First-principles data

According to WC, a lutetium-for-magnesium substitution (Lu_Mg) in geikielite (magnesium titanate) (substituted fraction x = 1/8) has a total spin moment ms of the cell of 1 Bohr magnetons and a maximum site-projected spin moment of 0.383 Bohr magnetons.
At the LDA level, a tin-for-bismuth substitution (Sn_Bi) in a sheet of BiSb₃S₃Te₃ (substituted fraction x = 1/4) (remark: doubtful) shows a total spin moment ms of the cell of 0.000 Bohr magnetons and a maximum site-projected spin moment of 0.000 Bohr magnetons.
At the r2SCAN level, a cobalt-for-silicon substitution (Co_Si) in reidite (zirconium silicate) (substituted fraction x = 1/4) shows a total spin moment ms of the cell of 5 Bohr magnetons and a maximum site-projected spin moment of 3.174 Bohr magnetons.
According to PBEsol, a neutral As vacancy in LiMnAs [P4/nmm] (24-atom cell) (remark: doubtful: a missing or small moment may come from starting with too little spin, or none) has a total spin moment ms of the cell of 0.001 Bohr magnetons.
At the r2SCAN level, a platinum-for-vanadium substitution (Pt_V) in calcium orthovanadate [C2/m] (substituted fraction x = 1/8) shows a total spin moment ms of the cell of 3 Bohr magnetons and a maximum site-projected spin moment of 0.974 Bohr magnetons.
At the WC level, a phosphorus-for-sulfur substitution (P_S) (3-fold site) in Ag₂Cr₂SiS₆ [C2/m] (substituted fraction x = 1/18) (remark: not the ground state) shows a total spin moment ms of the cell of 17 Bohr magnetons and a maximum site-projected spin moment of 2.817 Bohr magnetons.
At the HSEsol level, Ga substituting for Hg in Ag2HgSiS4 [I-42m] (1 in 4) (remark: doubtful) shows a total spin moment ms of the cell of 0.500 Bohr magnetons and a maximum site-projected spin moment of 0.134 Bohr magnetons.
At the PBEsol level, a tantalum-for-gallium substitution (Ta_Ga) in wurtzite gallium phosphide (substituted fraction x = 1/18) shows a total spin moment ms of the cell of 1.999 Bohr magnetons and a maximum site-projected spin moment of 0.949 Bohr magnetons.
According to N12, an antimony-for-tellurium substitution (Sb_Te) (site 1 of 2) in Li₂In₂STe₃ [C2] (substituted fraction x = 1/12) has a total spin moment ms of the cell of 1.001 Bohr magnetons and a maximum site-projected spin moment of 0.246 Bohr magnetons.
At the PBEsol level, Co substituting for Ru in B20 RuGe [P213] (1 in 16) shows a total spin moment ms of the cell of 1 Bohr magnetons and a maximum site-projected spin moment of 0.815 Bohr magnetons.
At the r2SCAN+rVV10 level, a bromine-for-sulfur substitution (Br_S) (site 3 of 3) in InGa₇Se₅S₃ [P1] (substituted fraction x = 1/6) shows a total spin moment ms of the cell of 0.997 Bohr magnetons and a maximum site-projected spin moment of 0.131 Bohr magnetons.
According to HLE16, a nitrogen-for-oxygen substitution (N_O) (2-fold site) in H₈CdCuO₄Cl₄ [P1̄] (substituted fraction x = 1/8) has a total spin moment ms of the cell of 0.999 Bohr magnetons and a maximum site-projected spin moment of 0.462 Bohr magnetons.
At the r2SCAN+D3(BJ) level, an iodine-for-sulfur substitution (I_S) (site 2 of 3) in zirconium trisulfide [P2₁/m] (substituted fraction x = 1/24) (remark: doubtful) shows a total spin moment ms of the cell of 0.332 Bohr magnetons and a maximum site-projected spin moment of 0.097 Bohr magnetons.
At the r2SCAN+rVV10 level, an iron-for-manganese substitution (Fe_Mn) in kieserite-type H₂MnSeO₅ (substituted fraction x = 1/4) (remark: not the ground state) shows a total spin moment ms of the cell of 19 Bohr magnetons and a maximum site-projected spin moment of 4.362 Bohr magnetons.
At the r2SCAN level, a neutral strontium-site vacancy (V_Sr) (16-fold site) in Li₄Sr₃Si₂N₆ [C2/m] (45-atom supercell) (remark: doubtful: the moment doesn't fit the electron count, so bands are partly filled on this k-mesh) shows a total spin moment ms of the cell of 1.786 Bohr magnetons and a maximum site-projected spin moment of 0.178 Bohr magnetons.
According to SOGGA, a bromine-for-chlorine substitution (Br_Cl) (5-fold site) in FrCuCl₃ [C2/c] (substituted fraction x = 1/18) has a total spin moment ms of the cell of 5.999 Bohr magnetons and a maximum site-projected spin moment of 0.503 Bohr magnetons.
According to SOGGA, a zirconium-for-bismuth substitution (Zr_Bi) (site 1 of 2) in Sr₂Bi₂O₅ [P2₁/m] (substituted fraction x = 1/8) (remark: doubtful) has a total spin moment ms of the cell of 0.332 Bohr magnetons and a maximum site-projected spin moment of 0.016 Bohr magnetons.
According to LDA+U, a molybdenum-for-titanium substitution (Mo_Ti) in n = 2 Ruddlesden–Popper Sr₃Ti₂O₇ (substituted fraction x = 1/4) (remark: doubtful: the moment doesn't fit the electron count, so bands are partly filled on this k-mesh) has a total spin moment ms of the cell of 1.299 Bohr magnetons and a maximum site-projected spin moment of 0.658 Bohr magnetons.
According to r2SCAN, H substituting for O (next to 1 Au and 2 Mn) in MnAuO3 [P-1] (1 in 18) (remark: not the ground state) has a total spin moment ms of the cell of 25 Bohr magnetons and a maximum site-projected spin moment of 3.928 Bohr magnetons.
According to r2SCAN, an iron-for-tin substitution (Fe_Sn) in Sn₂Si₃C₂Ge₃ [C2] (substituted fraction x = 1/6) has a total spin moment ms of the cell of 2.013 Bohr magnetons and a maximum site-projected spin moment of 2.486 Bohr magnetons.
According to LAK, a zirconium-for-yttrium substitution (Zr_Y) in YGe₂TaO₈ [I4̄m2] (substituted fraction x = 1/4) has a total spin moment ms of the cell of 1 Bohr magnetons and a maximum site-projected spin moment of 0.201 Bohr magnetons.
At the vdW-DF level, an aluminum-for-cadmium substitution (Al_Cd) (site 2 of 6) in cadmium oxide [P3m1] (substituted fraction x = 1/24) (remark: doubtful: the moment doesn't fit the electron count, so bands are partly filled on this k-mesh) shows a total spin moment ms of the cell of 0.508 Bohr magnetons and a maximum site-projected spin moment of 0.021 Bohr magnetons.
According to PBEsol+SOC, a neutral cadmium-site vacancy (V_Cd) in MgCdZnO₃ [P6₃mc] (48-atom supercell) (remark: doubtful: the moment doesn't fit the electron count, so bands are partly filled on this k-mesh) has a total spin moment ms of the cell of 1.725 Bohr magnetons, a maximum site-projected spin moment of 0.359 Bohr magnetons and a max. abs. orbital moment on a single atom of 0.004 Bohr magnetons.
According to r2SCAN, a nitrogen-for-oxygen substitution (N_O) (site 1 of 9) in GaAlO₃ [Cm] (substituted fraction x = 1/27) has a total spin moment ms of the cell of 1 Bohr magnetons and a maximum site-projected spin moment of 0.645 Bohr magnetons.
At the HSE06 level, a sulfur-for-arsenic substitution (S_As) in chromium diarsenide [Pnn2] (substituted fraction x = 1/24) (remark: doubtful) shows a total spin moment ms of the cell of 0.250 Bohr magnetons and a maximum site-projected spin moment of 3.057 Bohr magnetons.
At the SCAN+rVV10 level, an arsenic-for-oxygen substitution (As_O) in LiNbO3-type zinc metatitanate (substituted fraction x = 1/24) shows a total spin moment ms of the cell of 1 Bohr magnetons and a maximum site-projected spin moment of 0.343 Bohr magnetons.
According to WC, a hafnium-for-yttrium substitution (Hf_Y) in M-yttrium niobate (substituted fraction x = 1/8) (remark: doubtful: the moment doesn't fit the electron count, so bands are partly filled on this k-mesh) has a total spin moment ms of the cell of 0.838 Bohr magnetons and a maximum site-projected spin moment of 0.225 Bohr magnetons.
According to LDA, a bromine-for-selenium substitution (Br_Se) (site 4 of 4) in aluminum monoselenide [P6₃mc] (substituted fraction x = 1/24) (remark: doubtful) has a total spin moment ms of the cell of 0.335 Bohr magnetons and a maximum site-projected spin moment of 0.064 Bohr magnetons.
At the vdW-DF-cx level, Ir substituting for Mg in wurtzite MgSe [P63mc] (1 in 36) shows a total spin moment ms of the cell of 2.996 Bohr magnetons and a maximum site-projected spin moment of 1.695 Bohr magnetons.
At the PBEsol level, a tellurium-for-lutetium substitution (Te_Lu) in M-type lutetium tantalate (substituted fraction x = 1/4) shows a total spin moment ms of the cell of 1 Bohr magnetons and a maximum site-projected spin moment of 0.112 Bohr magnetons.
According to LAK, a neutral H vacancy (site 2 of 2) in Cs2PdH4 [P42/mnm] (28-atom cell) has a total spin moment ms of the cell of 1 Bohr magnetons and a maximum site-projected spin moment of 0.326 Bohr magnetons.
According to PBEsol+U, a chlorine-for-oxygen substitution (Cl_O) (site 2 of 4) in SrCaU₂O₈ [P2/m] (substituted fraction x = 1/16) has a total spin moment ms of the cell of 1 Bohr magnetons and a maximum site-projected spin moment of 0.454 Bohr magnetons.